r²SCANh gives BaSr3Cu4O6 [P1] (remark: doubtful: it includes the strain energy of another functional's geometry) an energy of mixing from Ba2Cu2O3 and Sr2Cu2O3 in the C2/m structure of 5.220 meV/atom. optB88-vdW gives BaSrCu2O3 [P-1] (remark: doubtful: it includes the strain energy of another functional's geometry) an energy of mixing from Ba2Cu2O3 and Sr2Cu2O3 in the C2/m structure of 11.86 meV/atom. optB88-vdW gives Ba3SrCu4O6 [P1, triclinic] (remark: doubtful: it includes the strain energy of another functional's geometry) an energy of mixing from Ba2Cu2O3 and Sr2Cu2O3 in the C2/m structure of 4.132 meV/atom.